Q: What does scalar-relativistic r²SCAN give for a single gas-phase pair of neutral H and Ni atoms (lowest-lying electronic state obtained)?
A: The energy of the next electron configuration found above the lowest at 0.125 Å separation is 0.73 eV, the energy of the next electron configuration found above the lowest at 0.15 Å separation is 0.46 eV, the energy of the next electron configuration found above the lowest at 0.2 Å separation is 0.07 eV, the energy of the next electron configuration found above the lowest at 0.25 Å separation is 0.13 eV, the energy of the next electron configuration found above the lowest at 0.3 Å separation is 0.26 eV and the energy of the next electron configuration found above the lowest at 0.35 Å separation is 0.36 eV.

Q: What does scalar-relativistic r²SCAN give for a single gas-phase pair of neutral Y and Ba atoms (lowest-lying electronic state obtained)?
A: The energy of the next electron configuration found above the lowest at 0.5 Å separation is 0.44 eV, the energy of the next electron configuration found above the lowest at 0.6 Å separation is 0.29 eV, the energy of the next electron configuration found above the lowest at 0.7 Å separation is 0.07 eV, the energy of the next electron configuration found above the lowest at 0.8 Å separation is 0.91 eV, the energy of the next electron configuration found above the lowest at 0.9 Å separation is 0.97 eV and the energy of the next electron configuration found above the lowest at 1.2 Å separation is 0.09 eV.

Q: What does scalar-relativistic r²SCAN give for a single gas-phase pair of neutral B and K atoms (lowest-lying electronic state obtained)?
A: The energy of the next electron configuration found above the lowest at 0.5 Å separation is 0.03 eV, the energy of the next electron configuration found above the lowest at 0.6 Å separation is 0.19 eV, the energy of the next electron configuration found above the lowest at 2 Å separation is 0.98 eV and the energy of the next electron configuration found above the lowest at 2.2 Å separation is 0.48 eV.

Task: estimate the scalar-relativistic r²SCAN result for an isolated pair of neutral Mg and Zn atoms (lowest electronic state found).
Answer: energy of the next electron configuration found above the lowest at 0.5 Å separation 0.21 eV, energy of the next electron configuration found above the lowest at 0.6 Å separation 0.43 eV, energy of the next electron configuration found above the lowest at 0.7 Å separation 0.94 eV, energy of the next electron configuration found above the lowest at 0.8 Å separation 0.60 eV, energy of the next electron configuration found above the lowest at 0.9 Å separation 0.62 eV and energy of the next electron configuration found above the lowest at 1 Å separation 0.26 eV

Q: What does scalar-relativistic r²SCAN give for a single gas-phase pair of neutral Y and Cs atoms (lowest-lying electronic state obtained)?
A: The energy of the next electron configuration found above the lowest at 0.35 Å separation is 0.78 eV, the energy of the next electron configuration found above the lowest at 0.6 Å separation is 0.55 eV, the energy of the next electron configuration found above the lowest at 0.7 Å separation is 0.18 eV, the energy of the next electron configuration found above the lowest at 0.9 Å separation is 0.12 eV, the energy of the next electron configuration found above the lowest at 1 Å separation is 0.53 eV and the energy of the next electron configuration found above the lowest at 1.1 Å separation is 0.44 eV.

Q: What does scalar-relativistic r²SCAN give for an isolated pair of neutral Be and Sc atoms (lowest electronic state found)?
A: The energy of the next electron configuration found above the lowest at 0.1 Å separation is 0.59 eV, the energy of the next electron configuration found above the lowest at 0.125 Å separation is 0.60 eV, the energy of the next electron configuration found above the lowest at 0.6 Å separation is 0.68 eV, the energy of the next electron configuration found above the lowest at 0.9 Å separation is 0.98 eV, the energy of the next electron configuration found above the lowest at 1 Å separation is 0.77 eV and the energy of the next electron configuration found above the lowest at 1.1 Å separation is 0.64 eV.

Task: estimate the scalar-relativistic r²SCAN result for a single gas-phase pair of neutral Li and Cr atoms (lowest-lying electronic state obtained).
Answer: energy of the next electron configuration found above the lowest at 1 Å separation 0.33 eV, energy of the next electron configuration found above the lowest at 1.1 Å separation 0.02 eV, energy of the next electron configuration found above the lowest at 1.2 Å separation 0.27 eV, energy of the next electron configuration found above the lowest at 1.3 Å separation 0.59 eV, energy of the next electron configuration found above the lowest at 1.4 Å separation 0.76 eV and energy of the next electron configuration found above the lowest at 1.5 Å separation 0.90 eV

Q: What does scalar-relativistic r²SCAN give for a single gas-phase pair of neutral Fe and Sb atoms (lowest-lying electronic state obtained)?
A: The energy of the next electron configuration found above the lowest at 1.1 Å separation is 0.75 eV, the energy of the next electron configuration found above the lowest at 1.2 Å separation is 0.23 eV, the energy of the next electron configuration found above the lowest at 1.3 Å separation is 0.03 eV, the energy of the next electron configuration found above the lowest at 1.4 Å separation is 0.05 eV, the energy of the next electron configuration found above the lowest at 1.5 Å separation is 0.22 eV and the energy of the next electron configuration found above the lowest at 1.6 Å separation is 0.31 eV.

Task: estimate the scalar-relativistic r²SCAN result for a single gas-phase pair of neutral S and Sc atoms (lowest-lying electronic state obtained).
Answer: energy of the next electron configuration found above the lowest at 0.5 Å separation 0.48 eV, energy of the next electron configuration found above the lowest at 0.8 Å separation 0.15 eV, energy of the next electron configuration found above the lowest at 0.9 Å separation 0.36 eV, energy of the next electron configuration found above the lowest at 1 Å separation 0.20 eV, energy of the next electron configuration found above the lowest at 1.1 Å separation 0.19 eV and energy of the next electron configuration found above the lowest at 1.2 Å separation 0.08 eV

Task: estimate the scalar-relativistic r²SCAN result for a single gas-phase pair of neutral B and Ge atoms (lowest-lying electronic state obtained).
Answer: energy of the next electron configuration found above the lowest at 1.6 Å separation 0.26 eV

Q: What does scalar-relativistic r²SCAN give for an isolated pair of neutral Na and Tl atoms (lowest electronic state found)?
A: The energy of the next electron configuration found above the lowest at 2.6 Å separation is 0.15 eV and the energy of the next electron configuration found above the lowest at 2.8 Å separation is 0.02 eV.

Q: What does scalar-relativistic r²SCAN give for a single gas-phase pair of neutral Be and Tl atoms (lowest-lying electronic state obtained)?
A: The energy of the next electron configuration found above the lowest at 0.8 Å separation is 0.87 eV, the energy of the next electron configuration found above the lowest at 0.9 Å separation is 0.93 eV, the energy of the next electron configuration found above the lowest at 1.4 Å separation is 0.96 eV, the energy of the next electron configuration found above the lowest at 1.5 Å separation is 0.78 eV, the energy of the next electron configuration found above the lowest at 1.6 Å separation is 0.57 eV and the energy of the next electron configuration found above the lowest at 1.8 Å separation is 0.12 eV.